clean (111) surface of copper, reaction Si(OH)(OtBu)3 → C12H27O4Si* + H* (by C-H scission; Si(OH)(OtBu)3 = tris(tert-butoxy)(hydroxy)silane), in-plane cell area 1.48 nm², pressure of the gas 10 Pa by transition-state theory on rev-vdW-DF2//r2SCAN+rVV10 (remark: this method missed its lab check on sticking probabilities; with estimated vibrations) -> log k (base 10, k in s⁻¹) for the surface reaction from the adsorbed state at 250 °C -0.4
bare W(110), reaction [C5H14NSi]* + Al(iBu)3 → iBu* + [C5H14NSi]Al(iBu)2* (Al(iBu)3 = triisobutylaluminium) at a full inhibitor layer of (dimethylamino)trimethylsilane (bound by SiMe3(NMe2) → SiC5H14N* + ½ H2; 2.0 per nm²), 1.48 nm² cell, gas at 10 Pa by transition-state theory on optB88-vdW//r2SCAN+rVV10 (remark: not checked against measurements; with estimated vibrations) -> log k (base 10, k in s⁻¹) for the surface reaction from the adsorbed state at 250 °C -14.2
amorphous HfO$_2$ with 6.7 OH per 100 Å² of surface, reaction HfCl4 → HfCl3* + Cl* at a full inhibitor layer of butyltrihydroxysilane (bound by Si(nBu)(OH)3 + OH* → SiC4H11O3* + H2O; 4.2 per nm²), less one molecule per cell,, in-plane cell area 1.19 nm², pressure of the gas 10 Pa by transition-state theory on optB88-vdW//r2SCAN+rVV10 (remark: not checked against measurements; from a constrained structure, not a true saddle; one patch of a glass that a learned potential made; the inhibitors move aside, over an unknown barrier; the reference layer relaxed to a lower form; the top may be a constrained point on the way into the layer; with estimated vibrations) -> log k (base 10, k in s⁻¹) for the surface reaction from the adsorbed state at 250 °C 4.7
uncovered WC(0001) terminated by W, reaction [C4H12NSi]* + Hf(NMe2)4 → NMe2* + [C4H12NSi]Hf(NMe2)3* (Hf(NMe2)4 = tetrakis(dimethylamido)hafnium) at a full inhibitor layer of (dimethylamino)trimethylsilane (bound by SiMe3(NMe2) → SiC4H12N* + CH3*; 1.1 per nm²), in-plane cell area 0.88 nm², pressure of the gas 10 Pa by transition-state theory on rev-vdW-DF2//r2SCAN+rVV10 (remark: not checked against measurements; from a constrained structure, not a true saddle; with estimated vibrations) -> log k (base 10, k in s⁻¹) for the surface reaction from the adsorbed state at 250 °C -23.4
amorphous Al2O3 with 7.2 OH per nm², reaction O-[C5H10F3Si]* + MoCl5 → O-MoCl4* + [C5H10F3Si]Cl at a full inhibitor layer of (dimethylamino)dimethyl(3,3,3-trifluoropropyl)silane (bound by SiMe2(C2H4CF3)(NMe2) + H* → SiC5H10F3* + C2H7N; 1.8 per nm²), 1.11 nm² cell, gas at 10 Pa by transition-state theory on rev-vdW-DF2//r2SCAN+rVV10 (remark: not checked against measurements; a higher saddle may lie on the way; an unconfirmed saddle; one patch of a glass that a learned potential made; other bonds change too; the slab has a lower form; with estimated vibrations) -> log k (base 10, k in s⁻¹) for the surface reaction from the adsorbed state at 400 °C 4.9
(101) surface of α-cristobalite SiO$_2$ with 4.9 single Si-OH groups per nm², reaction O-[C3H9Si]* + MoCl5 → O-MoCl4* + [C3H9Si]Cl at a full inhibitor layer of (dimethylamino)trimethylsilane (bound by SiMe3(NMe2) + H* → SiC3H9* + C2H7N; 2.5 per nm²), less one molecule per cell,, in-plane cell area 1.63 nm², pressure of the gas 10 Pa by transition-state theory on rev-vdW-DF2//r2SCAN+rVV10 (remark: not checked against measurements; an unconfirmed saddle; with estimated vibrations) -> log k (base 10, k in s⁻¹) for the surface reaction from the adsorbed state at 400 °C -8.8
Si(100)-(2×1), with one H on each dimer atom, carrying the product of Mo(cht)(CO)3 → Mo(cht)(CO)2* + CO, reaction Mo(cht)(CO)2* + H2 → Mo(cht)(CO)(H2)* + CO, 1.18 nm² cell, gas at 10 Pa by transition-state theory on rev-vdW-DF2//r2SCAN+rVV10 (remark: not checked against measurements; the saddle may be that of another motion; with estimated vibrations) -> log k (base 10, k in s⁻¹) for the surface reaction from the adsorbed state at 250 °C -4.8
amorphous InGaZnO4 with 6.9 OH per nm², reaction Ru(tmm)(CO)3 → Ru(tmm)(CO)2* + CO (Ru(tmm)(CO)3 = tricarbonyl(trimethylenemethane)ruthenium) at a full inhibitor layer of aniline (bound by aniline + OH* → C6H6N* + H2O; 4.3 per nm²), 1.16 nm² cell, gas at 10 Pa by transition-state theory on HSE06-D3(BJ)//r2SCAN+rVV10 (remark: not checked against measurements; from a constrained structure, not a true saddle; its electronic state is in doubt; one patch of a glass that a learned potential made; the slab has a lower form; with estimated vibrations) -> log k (base 10, k in s⁻¹) for the surface reaction from the adsorbed state at 250 °C -35.0
disordered RuO2 layer on Ru(0001), with 3.8 OH per nm² (a model of ruthenium's native oxide), reaction O-H* + Ru(tmm)(CO)3 → O-Ru(CO)3(tmm·H)* (Ru(tmm)(CO)3 = tricarbonyl(trimethylenemethane)ruthenium) at a full inhibitor layer of butylphosphonic acid (bound by BuPO3H2 + OH* → PC4H10O3* + H2O; 3.8 per nm²), less one molecule per cell,, 1.57 nm² cell, gas at 10 Pa by transition-state theory on rev-vdW-DF2//r2SCAN+rVV10 (remark: not checked against measurements; a surface atom is drawn up, over an unknown barrier; from a constrained structure, not a true saddle; its electronic state is in doubt; one patch of a glass that a learned potential made; the reference layer relaxed to a lower form; with estimated vibrations) -> log k (base 10, k in s⁻¹) for the surface reaction from the adsorbed state at 250 °C -21.2
amorphous MoO3 with 4.1 OH per nm² (a model of molybdenum's native oxide), reaction O-H* + Mo(C6H6)2 → O-Mo(C6H6)(C6H6·H)*, 1.46 nm² cell, gas at 10 Pa by transition-state theory on HSE06-D3(BJ)//r2SCAN+rVV10 (remark: r2SCAN+rVV10 missed its lab check on sticking probabilities; a higher saddle may lie on the way; a lower path may exist; a structure isn't fully relaxed; an unconfirmed saddle; an upper limit; one patch of a glass that a learned potential made; with estimated vibrations) -> log k (base 10, k in s⁻¹) for the surface reaction from the adsorbed state at 250 °C 2.1
bare Ru(0001), reaction [C6H17N2Si]* + TiCl4 → Cl* + [C6H17N2Si]TiCl3* at a full inhibitor layer of bis(dimethylamino)dimethylsilane (bound by SiMe2(NMe2)2 → SiC6H17N2* + ½ H2; 1.9 per nm²), 1.57 nm² cell, gas at 10 Pa by transition-state theory on optB88-vdW//r2SCAN+rVV10 (remark: not checked against measurements; from a constrained structure, not a true saddle; the adsorbed precursor is ionized, so this holds only at about one per cell; with estimated vibrations) -> log k (base 10, k in s⁻¹) for the surface reaction from the adsorbed state at 250 °C 7.6
amorphous WO3 with 4.1 OH per nm² (a model of tungsten's native oxide), carrying the product of O-H* + Mo(MeCp)(CO)2(NO) → O-Mo(CO)2(NO)* + MeCpH, reaction Mo(CO)2(NO)* + H2 → MoH(CO)2(NO)* + H* (with that H on an atom that held the fragment), 1.46 nm² cell, gas at 10 Pa by transition-state theory on rev-vdW-DF2//r2SCAN+rVV10 (remark: not checked against measurements; a lower path may exist; includes a rearrangement of the surface; one patch of a glass that a learned potential made; the path was followed in a higher electronic state; the precursor's own reaction is doubtful; with estimated vibrations) -> log k (base 10, k in s⁻¹) for the surface reaction from the adsorbed state at 250 °C 1.3
bare Mo(110), reaction ZnEt2 → ZnEt* + Et* (ZnEt2 = diethylzinc) at a full inhibitor layer of butanethiol (bound by BuSH → C4H9S* + ½ H2; 5.9 per nm²), less one molecule per cell,, 1.54 nm² cell, gas at 10 Pa by transition-state theory on rev-vdW-DF2//r2SCAN+rVV10 (remark: not checked against measurements; from a constrained structure, not a true saddle; the top may be a constrained point on the way into the layer; with estimated vibrations) -> log k (base 10, k in s⁻¹) for the surface reaction from the adsorbed state at 250 °C 8.4
bare TiN(100), reaction [C6H6N]* + ZrCp(NMe2)3 → NMe2* + [C6H6N]Zr(C5H5)(NMe2)2 (ZrCp(NMe2)3 = (cyclopentadienyl)tris(dimethylamido)zirconium) at a full inhibitor layer of aniline (bound by aniline → C6H6N* + ½ H2; 4.5 per nm²), 1.78 nm² cell, gas at 10 Pa by transition-state theory on rev-vdW-DF2//r2SCAN+rVV10 (remark: not checked against measurements; from a constrained structure, not a true saddle; its electronic state is in doubt; with estimated vibrations) -> log k (base 10, k in s⁻¹) for the surface reaction from the adsorbed state at 250 °C -48.4
bare cubic TaN(100), distorted, reaction HfCpCl3 → Hf(C5H5)Cl2* + Cl* (HfCpCl3 = trichloro(cyclopentadienyl)hafnium), 1.54 nm² cell, gas at 10 Pa by transition-state theory on rev-vdW-DF2//r2SCAN+rVV10 (remark: this method missed its lab check on sticking probabilities; a structure isn't fully relaxed; its electronic state is in doubt; the ideal slab's distortion is peculiar to this cell) -> log k (base 10, k in s⁻¹) for the surface reaction from the adsorbed state at 250 °C 4.1
amorphous Si3N4 with 4.3 NH2 and 4.3 NH per nm², carrying the product of N-H* + MoCp2H2 → N-MoH2(C5H5)* + CpH, reaction MoH2(C5H5)* + H2 → MoH3* + CpH, 1.16 nm² cell, gas at 10 Pa by transition-state theory on HSE06-D3(BJ)//r2SCAN+rVV10 (remark: not checked against measurements; a lower path may exist; includes a rearrangement of the surface; its edge-sharing tetrahedra may be unusually reactive; one patch of a glass that a learned potential made; the slab has a lower form; with estimated vibrations) -> log k (base 10, k in s⁻¹) for the surface reaction from the adsorbed state at 250 °C 6.8